Calculated properties

L12 TaIr3 in Pm-3m was studied in PBE+SOC, where its computed Eg equals 0.00 eV.

Within SevenNet-l3i5 (machine-learned potential), MgCdSn2O6 in R3 is found to have a Hill shear modulus of 54.86 GPa, a polycrystalline Young's modulus (Hill) of 144.5 GPa, a single-crystal elastic constant C11 of 250.4 GPa, a single-crystal elastic constant C12 of 121.2 GPa, a single-crystal elastic constant C13 of 75.26 GPa and a single-crystal elastic constant C33 of 176.4 GPa.

Within DFT (PBE), a 2D sheet of V2O5 (uniaxial strain of +2.4% parallel to the shortest primitive vector) (remark: doubtful) is found to have a directionally averaged hole effective mass (harmonic mean) of 5.138 mₑ.

Within PET-OMat-S (machine-learned potential), NbFeN2 in P-4m2 is found to have a lowest ω_opt(Γ) (< 0 if imaginary) of 142.3 cm⁻¹.

Within r²SCAN+D3(BJ), 3R-WS2 in R3m (-2.25% biaxial strain in the (0001) plane, other dimensions held) is found to have an electron effective mass of 0.48 mₑ.

Within rVV10, ordered In0.5Ga0.5S in P6_3mc is found to have a directionally averaged hole effective mass (harmonic mean) of 0.217 mₑ, a Hill shear modulus of 17.26 GPa, a polycrystalline Young's modulus (Hill) of 44.01 GPa, a single-crystal elastic constant C11 of 83.03 GPa and a single-crystal elastic constant C12 of 25.86 GPa.

SnTeO4 in Cmmm was studied in DFT (r2SCAN), where its directionally averaged hole effective mass (harmonic mean) equals 0.630 mₑ.

Al3P2As in Pmm2 (shear strain of +2.4% between the [001] and [100] directions) was studied in DFT (PBEsol), where its electron effective mass equals 0.30 mₑ.

Within GW (G₀W₀@PBE), tetragonal perovskite PbTiO3 (uniaxial strain ∥ [001]: +2.4%) is found to have a computed minimum direct energy gap of 4.474 eV.

10H-ZnS in P6_3mc (under biaxial strain of +1.5% in the (0001) plane) was studied in PW91, where its directionally averaged hole effective mass (harmonic mean) equals 0.379 mₑ. Experiment gives unstrained ZnS (phase not stated) a hole mass of 0.59 m_e.

Within AM05+U, La3TiAl2O9 in P4/mmm (under biaxial strain of +2% in the (001) plane) is found to have a net magnetic moment μ of 0.06 μ_B/atom.

Within PW91, SnSiGe2 in R3m (remark: doubtful: it includes the strain energy of another functional's geometry) is found to have a heat of formation of 0.10 eV/atom.

Zn3S2Se in P3m1 (at 6 GPa) was studied in DFT (PBEsol) (remark: without LO-TO splitting), where its highest optical phonon frequency at Γ equals 363 cm⁻¹.

Within DFT (PBEsol), NiAlF5 in C2/m (+0.8% biaxial strain in the (001) plane) is found to have a volume of 11.5 A^3/atom.

TiAl3 in Cmmm was studied in PET-OMat-S (machine-learned potential), where its volume equals 16.3 A^3/atom.

Mn3CuN in P-4m2 was studied in DFT (PBEsol) (remark: doubtful: it includes the strain energy of another functional's geometry), where its heat of formation equals -0.20 eV/atom.